{"formula": "Co(acac)2/O₂ thermal ALD process for Co on Co(0001)", "case": "doses: 10 Pa for 2 s then 100 Pa for 10 s, with 5 s purges, acac: acetylacetonate", "xc": "a mean-field microkinetic model on rev-vdW-DF2 (worse than guessing on published processes)", "remark": "this model missed its lab check; the growth of metal is probably false, as such processes give oxides; may miss an oxide, with no Hubbard U; the model has no sink for the precursor's carbon, so any that stays limits growth; saturation is unsure, as dense layers rebuild the surface; rests on which adsorbates are assumed to crowd each other; the precursor may go on decomposing, so the real window may end far lower; the film may be impure; near this end, the cycles swing, perhaps falsely, and their mean is taken", "bottom of the ALD process temperature window, scan of 50–400 °C [°C]": 250}
{"formula": "thermal Ru ALD (Ru(dmpd)2 + HCOOH) on Ru(101̄1)", "case": "doses: 10 Pa for 2 s then 100 Pa for 10 s, with 5 s purges, dmpd: 2,4-dimethylpentadienyl", "xc": "a mean-field microkinetic model on r2SCAN+rVV10//rev-vdW-DF2 (worse than guessing on published processes)", "remark": "this model missed its lab check; the model has no sink for the precursor's carbon, so any that stays limits growth", "bottom of the ALD process temperature window, scan of 50–400 °C [°C]": 375}
{"formula": "thermal ALD of iridium on the Ir(100) surface by sequential exposure to dicarbonyl(cyclopentadienyl)iridium(I) and N₂H₄", "case": "doses: 10 Pa for 2 s then 100 Pa for 10 s, with 5 s purges", "xc": "a mean-field microkinetic model on optB88-vdW//rev-vdW-DF2 (worse than guessing on published processes)", "remark": "this model missed its lab check; the precursor already loosens a ligand as it lands; the model has no sink for the precursor's carbon, so any that stays limits growth", "bottom of the ALD process temperature window, scan of 50–400 °C [°C]": 350}
{"formula": "thermal-mode ALD Rh on Rh(100) (precursor: Rh(CH₂CHCH₂)₃, co-reactant: H₂O)", "case": "doses: 10 Pa for 2 s then 100 Pa for 10 s, with 5 s purges", "xc": "a mean-field microkinetic model on rev-vdW-DF2 (worse than guessing on published processes)", "remark": "this model missed its lab check; the precursor already loosens a ligand as it lands; the model has no sink for the precursor's carbon, so any that stays limits growth; saturation is unsure, as dense layers rebuild the surface; rests on which adsorbates are assumed to crowd each other; the precursor may go on decomposing, so the real window may end far lower; the film may be impure", "bottom of the ALD process temperature window, scan of 50–400 °C [°C]": 225}
{"formula": "thermal ALD of RhAl on Al/Rh-terminated RhAl(110) from [RhCl(PF3)2]2, then Al(N(CH3)2)3, then H2", "case": "doses: 10 Pa for 2 s then 100 Pa for 10 s then 100 Pa for 10 s, with 5 s purges", "xc": "a mean-field microkinetic model on r2SCAN+rVV10//rev-vdW-DF2 (worse than guessing on published processes)", "remark": "this model missed its lab check; the window may not be saturated; growth from the precursor alone may be false", "bottom of the ALD process temperature window, scan of 50–400 °C [°C]": 275}
{"formula": "thermal atomic layer deposition of Pt on Pt(111) using PtF₆ and 1,3-cyclohexadiene", "case": "doses: 10 Pa for 2 s then 100 Pa for 10 s, with 5 s purges, chd: 1,3-cyclohexadiene", "xc": "a mean-field microkinetic model on optB88-vdW//rev-vdW-DF2 (worse than guessing on published processes)", "remark": "this model missed its lab check; near this end, the outcome rests on a by-product's vapour pressure, which is very unsure", "bottom of the ALD process temperature window, scan of 50–400 °C [°C]": 125, "ALD window upper limit (scan range 50–400 °C) [°C]": 150}